Simulation summary

Ca5ZnO6 (space group C2/m) / r²SCAN+rVV10 / density 3.86 g/cm³ / energy above competing phases 54 meV/atom / cohesive energy 5.44 eV/atom
LiBeBO3 (space group No. 14) / r²SCAN+rVV10 / density 2.56 g/cm³ / energy above competing phases 29 meV/atom / cohesive energy 6.11 eV/atom
Sn7GeO16 (space group No. 71) / r2SCAN / density 6.82 g/cm³ / energy above competing phases 19 meV/atom / cohesive energy 4.81 eV/atom
Ba2La2O5 (space group No. 12) / r2SCAN / density 5.94 g/cm³ / energy above competing phases 23 meV/atom / cohesive energy 6.16 eV/atom
Ba2PdO4 (space group No. 139), ISPIN = 1 / r2SCAN / density 6.78 g/cm³ / cohesive energy 4.77 eV/atom / states at Fermi level 0.539 per eV per atom
CaMn2Bi2 (space group No. 164) / r2SCAN / density 6.69 g/cm³ / energy above competing phases -12 meV/atom / cohesive energy 3.04 eV/atom
FeCo6Al5 (space group No. 65) / r2SCAN / density 6.60 g/cm³ / energy above competing phases 31 meV/atom / cohesive energy 4.71 eV/atom / states at Fermi level 0.31 per eV per atom
LaNiAl4 (space group No. 51) / r2SCAN / density 4.61 g/cm³ / energy above competing phases 79 meV/atom / cohesive energy 4.33 eV/atom / states at Fermi level 0.60 per eV per atom